Formula	Symmetry	System	Method	Remark	Result
CuAg2Mg	No. 119	-	PBEsol	-	DOS near E_F (about ±0.4 eV) 0.291 states/eV per atom
scheelite-type cesium pertechnetate (0 0 1)	-	10.4 Å thick film	HSE06	-	IP 8.51 eV
Ti2NbCo3	Imma	neutral Co-on-Ti antisite (12-fold site), 24-atom cell, from the pure elements	HSE06	doubtful: it includes the strain energy of another functional's geometry	defect formation enthalpy ΔH_f -5.69 eV
Ta2CN	P-6m2	(11-20) surface, 7.4 Å film	PBEsol	-	DOS near E_F (about ±0.2 eV) 0.592 states/eV per atom
BeGeP2	No. 43	-	r²SCAN	-	median of the optical transition energies 5.009 eV
Rh7Yb4Sb6	No. 229	indium dopant on an antimony site, on 1 of 24 sublattice sites	r2SCAN+rVV10	-	DOS near E_F (about ±0.4 eV) 3.667 states/eV per atom
Al5Ni2Rh2Ir	No. 160	-	PBEsol	-	stiffness matrix element C33 363.7 GPa; stiffness matrix element C44 34.03 GPa; Poisson's ratio (Voigt–Reuss–Hill average) 0.387
RuMo4Nb5 (1 1 0)	No. 123	6.8 Å thick film	r²SCAN	-	work function φ 4.64 eV
Ti6Ta2Mo	P-3	(11-20) surface, 11.8 Å film	r2SCAN+SOC	-	work function φ 3.49 eV
Mo3WS4Se4	No. 187	neutral selenium vacancy (next to 3 Mo), 36-atom host supercell, chemical potentials taken from the elemental phases	LDA	doubtful: it includes the strain energy of another functional's geometry	defect formation enthalpy ΔH_f 2.85 eV
NiAu5In4	C2/m	(110) surface, 11.8 Å film	PBEsol	-	DOS near E_F (about ±0.2 eV) 0.436 states/eV per atom
Ta4NbMo5	P4/mmm	(101) surface, 9.4 Å film	SevenNet-0 (machine-learned potential)	-	E_surf 2.95 J/m2